Calculated properties

- amorphous HfAl2O5, reaction Hf-O + H2 → Hf-H + H-O of one molecule with one Hf-O bond, at one 2.09 Å bond picked for a low transition state, with the attacked Hf bonded to 6 O, and the leaving O to 2 Al and 1 Hf at angles of 99° and 111° to the bond: r2SCAN+rVV10 (remark: barely checked against measurements; a learned potential made the glass; other bonds change too; probably about 0.2 eV too low, to judge by coupled cluster on molecules; the search is unsure in glasses with a metal; includes the molecule's move from another atom, where it may react more easily; the attacked bond doesn't fully break) transition-state energy above the molecule's lowest state beside the bond 0.53 eV
- the reaction Al(CH3CH(CH2)CH3)2* + RuCl2(CO)3* → Al(CH3CH(CH2)CH3)2Cl* + RuCl(CO)3* on Al/Ru-terminated RuAl(110): r2SCAN+rVV10//rev-vdW-DF2 (remark: this method puts whole depositions too far uphill; the slab's lower magnetic state isn't used) energy change of the surface reaction, each species adsorbed on its own -1.00 eV
- Al (Fm-3m), Mn-Ti pair (Mn on Al's site and Ti on Al's site), 108-site supercell: PBEsol on rescaled r2SCAN geometries (remark: the same calculation in r2SCAN missed its lab check on indium's pairs in Cu and Ag; may not be converged with the k-mesh) binding energy of the lowest-energy configuration found (positive = attractive) 0.064 eV
- AlN (space group P6_3mc) doped with 6.7×10²⁰ cm⁻³ of Sn replacing 1.39% of the Al atoms, periodically doped with neutral impurities, r2SCAN cell parameters from before doping, excluding SOC: r2SCAN meta-GGA (remark: not checked against measurements) computed minority-spin in-gap impurity band centroid above the valence band edge 4.48 eV, computed E_bottom(in-gap impurity band, minority spin) − E_VBM 4.30 eV, computed energy above E_v of the top of the minority-spin impurity band in the band gap 4.54 eV, in-gap impurity band (IB) occupancy for minority spin 0.0 %, projection of the spin-down (minority) in-gap impurity band onto the Sn atom 30 %, degree of localisation of the minority-spin in-gap impurity band on the atoms neighbouring Sn 50 %
- individual rhenium atom on otherwise adsorbate-free germanium (100) with rows of buckled dimers forming a p(2×2) structure, reactive adsorption included: r2SCAN+rVV10 (remark: this method missed its lab check; an atom lies within the surface; it reacts with the surface, and a lower structure may well be missing) binding energy relative to the free atom (positive = bound) 6.31 eV
- amorphous InGaZnO₄ surface with 6.9 OH groups per nm², band of the O-H stretch of hydrogen-bonded OH bonded to Ga (one mode per cell) at the reacting site after the step O-SnMe3* + H2O → O-SnMe2(OH)* + CH4 (earlier: SnMe4 binds at O-H and loses Me as CH4), cell covering 1.2 square nanometres: DFT (PBEsol) (remark: one small patch, and a learned potential made the glass; another conformer than in r2SCAN+rVV10; the product may have lower forms) mean length of the bonds involved in the stretch 1.001 Å
- a-Al₂O₃/a-InGaZn₄O₇ stack, Al atom (bonded to 4 O at 1.68 to 1.77 Å; 3.4 Å from the defect's centre; 1.5 Å into the amorphous Al2O3 from the interface) at In on Al's site (charge 0; 0.9 Å into the amorphous Al2O3 from the interface) in a stack: r2SCAN ΔSCF on HSE06 geometries (remark: atoms' shifts narrowly missed their lab check; one small model of the interface; the frozen core made Al's shifts 12% off in test molecules) Al 2p XPS peak shift toward higher binding energy from the average position inside the amorphous Al₂O₃ before the defect is introduced -1.33 eV
- hydroxylated (0001) slab of hexagonal La₂O₃ (OH coverage: 10.0 nm⁻²), C atom (in C6H16N2Zr; bonded to 2 H, N and C; one of 2 alike) of the adsorbed product of the step O-H* + O-Zr(NEtMe)3* → (O)2Zr(NEtMe)2* + HNEtMe (earlier: Zr(NEtMe)4 binds at O-H and loses NEtMe as HNEtMe), areal coverage of 0.83 per square nanometer: PBEsol ΔSCF on r2SCAN+rVV10 geometries (remark: not checked against measurements; one of several forms of this termination; the surface is metastable, as it has a lower form; the product may have lower forms; a little less sure, as it converged slowly) shift in C 1s binding energy relative to C bonded to 2 H, N and C in gas-phase Zr(NEtMe)4 (TEMAZ) -1.69 eV
- hydrogen atom adsorbed on Al/Ni-terminated NiAl (110) at a CH₂CHCH₂ precoverage of 3.2 per nm², 0.94 nm² of surface per periodic cell: rev-vdW-DF2 (remark: this method missed its lab check on clean surfaces; the layer rearranges into a lower form than its reference) ΔE_form, H₂(g) reference -0.39 eV, change in E_ads with respect to the pristine surface (positive = less strongly bound) -0.08 eV
- amorphous In-Ga-Zn-O (In:Ga:Zn = 1:1:4), O atom (bonded to 2 Ga and 1 Zn; 2.97 Å from the defect) at an O vacancy with one H 2.1 Å away (charge -1; as H on metal; the missing O was bonded to 1 Ga and 2 Zn; the metals nearest to the vacant site are Ga at 1.5 Å, Zn at 1.6 Å, Zn at 1.9 Å, Ga at 3.3 Å and Zn at 3.4 Å): r2SCAN meta-GGA (remark: not checked against measurements; a learned potential made the glass; it may ionize in a larger cell; metals trap two of the electrons, and in HSE06 such forms are almost never as stable as charge +1; without the cell's charged background, about 0.2 eV higher per unit of positive charge; with the core hole its sign may differ) ΔE_B(O 1s, initial state) with respect to the pristine-film O average -0.13 eV, ΔE_B(O 1s, initial state) with respect to the same site in the defect-free cell -0.27 eV
- Sb2Te3 (R-3m), tetradymite structure, in tension along [10-10], other stresses relaxed: r2SCAN+rVV10 smallest Christoffel matrix eigenvalue ρv² over all directions at 5% tensile strain 10.7 GPa
- fluorinated m-HfO₂(1̄11) (18.3 F/nm²), recoil ejection of F from the surface, primary knock-on atom F in the topmost position, 1 F–Hf bond to the slab, directed along the normal toward vacuum, 1.31 nm² cell, 0 K: r2SCAN meta-GGA (remark: not checked against measurements) unrelaxed binding energy of F (cost of removal as a neutral atom, all atoms fixed) 7.15 eV
- a-In-Zn-O (cation ratio In:Zn = 2:1), O atom (bonded to 2 In and 1 Zn; 2.59 Å from the defect) at interstitial H (charge +1; as a hydroxyl; nearest metals Zn at 2.4 Å, In at 2.8 Å, In at 2.8 Å, In at 2.9 Å and In at 3.2 Å): HSE06 on r2SCAN geometries (remark: such values missed their lab check; a learned potential made the glass) C_Q(¹⁷O) 2.94 MHz
- reconstructed a-SiO₂ surface with free OH groups, further modified with 5.5 HF per nm², recoil ejection of SiF2(OH) from the surface, SiF₂(OH) with 1 Si-O bond to the surface given a translational kick straight out along the normal, its Si starting 1.40 Å under the highest atom, in a 1.45 nm² cell at 0 K: r2SCAN meta-GGA (remark: a learned potential made the glass) pre-recoil average Bader net charge of the oxygen atoms bonded to it -1.61 e
- amorphous Ga-Zn oxide (Ga:Zn = 1:2), O atom (bonded to 1 Ga and 2 Zn; 2.62 Å from the defect) at interstitial H (charge -1; as H on metal; nearest metals Ga at 1.7 Å, Zn at 1.7 Å, Ga at 2.6 Å, Zn at 2.9 Å and Zn at 3.3 Å): HSE06 on r2SCAN geometries (remark: such values missed their lab check; a learned potential made the glass; usually not the lowest form at this charge) C_Q(¹⁷O) 5.34 MHz
- hcp Ru (112̄3)[11̄00] symmetric tilt grain boundary containing Sn, 1 solute atom per 0.83 nm²: DFT (PBEsol) (remark: only its sign in r2SCAN was checked against measurements) Rice-Wang change in cleavage work per impurity atom (negative when embrittling), impurity at its minimum-energy site on either cleaved surface -1.83 eV
- Zn4SeS3 (P-43m), interstitial Li, an ordered alloy: DD-RSH-CAM (remark: a lower state may be missing; this method missed its lab check) most positive stable charge state 1 e, lowest stable charge state 0.00 e
- Ti₃AlC–monoclinic HfO₂–Ti₃AlC junction with all three layers (001)-oriented, Ti vacancy (4.1 Å into the electrode from the electrode's outer plane; nearest its centre are C at 2.0 Å, C at 2.1 Å and Al at 2.8 Å) in a stack: PBEsol on r2SCAN geometries (remark: atoms' shifts narrowly missed their lab check; one small model of the interface; the stack's own moments are left out) defect-induced Ti 2p BE shift without final-state effects (one atom 2.9 Å from the defect center, higher signed value of the 2 site types there) 0.05 eV, initial-state Al 2p XPS shift produced by the defect at a single atomic site 3.0 Å from its center -0.20 eV, initial-state Al 2p XPS shift produced by the defect at a single atomic site 3.1 Å from its center -0.23 eV, initial-state Ti 2p XPS shift produced by the defect at a single atomic site 3.9 Å from its center -0.13 eV, defect-induced initial-state Ti 2p binding-energy shift averaged over 2 atoms 4.1 Å from the defect center -0.14 eV
- self-trapped holes (a peroxide at charge +2) in amorphous Ga-Zn oxide (Ga:Zn = 2:1), relative to the perfect film, E_F at the CBM: HSE06 hybrid DFT (remark: a learned potential made the glass; not checked against measurements, and a related check on crystals missed) standard deviation of the site-resolved formation energy at the valence band maximum (q = +2) 0.32 eV
- amorphous In-Ga-Zn oxide (In:Ga:Zn = 10:1:1), O atom (bonded to 3 In and 1 Ga; 3.92 Å from the defect) at interstitial H (charge -1; as a hydroxyl; nearest metals Ga at 2.4 Å, In at 2.6 Å, In at 2.7 Å, In at 2.7 Å and In at 3.2 Å): HSE06 on r2SCAN geometries (remark: such values missed their lab check; a learned potential made the glass; metals trap two of the electrons, and in HSE06 such forms are almost never as stable as charge +1; includes a lasting rearrangement of the glass) C_Q(¹⁷O) -2.82 MHz
- (2×2)-O/Ir(111), 0.25 ML in fcc hollow sites, band of the bend of CH bonded to two C and Ru (mixed with the skeletal bend at CH bonded to two C and Ru; the 6th highest in wavenumber of 6 such; 5 modes per cell) at the reacting site after the step RuCp2 → Ru(C5H5)* + C5H5*, cell covering 1.0 square nanometres: r2SCAN+rVV10 (remark: not checked against measurements; the product may have lower forms) absolute IR intensity A per cell (E-field perpendicular to the surface) 24 km/mol
- a-In-Ga-O (cation ratio In:Ga = 1:1), O atom (neighbours Ga at 1.84 Å (which has 3 O), In at 2.15 Å (6 O), In at 2.16 Å (5 O); 2.44 Å from the defect) at an O vacancy holding one H (charge -1; as H on metal; the missing O was bonded to 2 In and 1 Ga; nearest metals Ga at 1.5 Å, In at 1.8 Å, In at 2.3 Å, Ga at 3.0 Å and Ga at 3.3 Å): HSE06 ΔSCF on r2SCAN geometries (remark: not checked against measurements; a learned potential made the glass; it may ionize in a larger cell; metals trap two of the electrons, and in HSE06 such forms are almost never as stable as charge +1; without the cell's charged background, about 0.2 eV higher per unit of positive charge) XPS chemical shift ΔE_b of the O 1s level relative to its mean in the defect-free film -0.89 eV
- surface reaction CH₃CH₂I_ads → CH₂CH₂I_ads + H_ads on Mo(110) with 2.9 × 10¹⁴ cm⁻² of preadsorbed (CH₃)₃CN, 1.75 nm² of surface per periodic cell: optB88-vdW//rev-vdW-DF2 (remark: the same calculation in rev-vdW-DF2 missed its lab check on clean surfaces' barriers; the barrier may be too high, as the path starts above the reactants' lowest state; the path may rise further; only an estimate, as no saddle converged; further bonds break past the saddle) forward barrier E_a,fwd, referenced to the adsorbed reactant 0.82 eV
- the gas-phase silylation CuI + Si2Cl6 → Cu(SiCl3) + SiCl3I: ωB97X-D3(BJ) entropy of reaction at 298 K and 1 bar 22.2 J/(mol K), ΔZPE of reaction -0.7 kJ/mol
- aqueous reaction HOCl + H16Si10 (SMILES [SiH2]1[SiH]2[SiH2][SiH]3[SiH2][SiH]1[SiH2][SiH]([SiH2]2)[SiH2]3) → HCl + H16OSi10 (SMILES O[Si]12[SiH2][SiH]3[SiH2][SiH]([SiH2][SiH]([SiH2]3)[SiH2]1)[SiH2]2), 1 M undissociated species in pure water, implicit solvent only: DLPNO-CCSD(T)/CBS//B3LYP-D4 plus ωB97M-V/SMD solvation (remark: checked against only a few measurements) Δ_rG(25 °C) -313.8 kJ/mol
- quartz-type germanium oxide, interstitial platinum diffusion, path: the lowest for long-range travel along one line, charge +2: HSE06 hybrid DFT (remark: a rival form or path lies close; not checked against measurements) migration volume (positive if pressure raises the barrier) 12.4 Å³, biaxial strain sensitivity of the activation energy for migration, (001) plane, tension positive -51 meV/%, smallest signed change in migration barrier per unit tensile strain over all orientations, uniaxial stress along [100] -29 meV/%, highest change in migration barrier per unit tensile strain over all orientations, uniaxial stress along [100] 0 meV/%
- Ga dangling bond back-bonded to three N atoms near the interface of SiO₂ on the polar faces of GaN, 0.7 Å into the GaN from interface 1, the Ga face, (0001), of GaN against SiO2, total charge 0, reaction: Ga• + HCl → Ga-Cl + H: LC-ωPBE (remark: one path at one site in one model; an end point may not be fully relaxed; not checked against measurements) ΔE_rxn (separated reactants → separated products) 0.74 eV
- V_O in amorphous In-W-Zn-O (In:W:Zn = 3:1:2 at. ratio), O environment 3In + 1Zn, 5-site mean, E_F at the conduction band edge, with respect to ½O₂: HSE06 hybrid DFT (remark: a learned potential made the glass; not checked against measurements; single trapped electrons weren't searched, and may be lower in hybrids) defect formation energy, q = +2 3.63 eV
- hydroxylated anatase TiO2(001), with 4.7 terminal OH per nm², surface Ti atom (bonded to 6 O; 1.5 Å below the adsorbate-free surface's top heavy atom) beside intact adsorbed SiF4, coverage 0.78 per nm²: PBEsol ΔSCF on r2SCAN+rVV10 geometries (remark: its lab check passed, but had no case like this; the real surface's full reconstruction is left out; its calibration, in a metal, may not carry over; less sure for a transition metal in a compound) Ti 2p3/2 BE (vs. E_vac of the adsorbate-free surface, one-point calibration to experiment) 463.00 eV
- a-Ga-Zn-O (cation ratio Ga:Zn = 5:1), O atom (bonded to 3 Ga and 1 Zn at 1.87 to 2.49 Å), pristine structure from quench run 8: r2SCAN meta-GGA (remark: such values missed their lab check; a learned potential made the glass) C_Q(¹⁷O) 3.97 MHz, asymmetry parameter η of the electric field gradient tensor 0.23
- silicon carbodiimide nitride (Aea2, orthorhombic), substitutional iridium on the carbon site: HSE06 hybrid DFT (remark: spin-orbit coupling matters here, and is left out; less sure for a partly filled d or f shell; a charge may not be stable; the carriers may be the host's own; the host's gap may be too narrow) charge-state transition level (−3/−2) referenced to the VBM 5.46 eV, charge-state transition level (−3/−2) under the CBM 0.33 eV, charge-state transition level (−4/−3) referenced to the VBM 5.58 eV, charge-state transition level (−4/−3) under the CBM 0.20 eV
- amorphous In-Ga-Zn-O (In:Ga:Zn = 2:1:2), In atom (bonded to 5 O; 3.23 Å from the defect) at interstitial H (charge -1; as H on metal; nearest metals Zn at 1.7 Å, Zn at 1.7 Å, In at 3.2 Å, In at 3.2 Å and Zn at 3.5 Å): r2SCAN meta-GGA (remark: such values missed their lab check, which had only other elements; a learned potential made the glass; usually not the lowest form at this charge) ¹¹⁵In quadrupole coupling C_Q (eQV_zz/h) -210 MHz, asymmetry parameter η of the electric field gradient tensor 0.29